Computed values

formula & symmetry & theory & bulk modulus [GPa] \\
\hline
gallium aluminum phosphide GaAl₄P₅ & I4̄m2 & MACE-MPA-0 (machine-learned potential) & 93 \\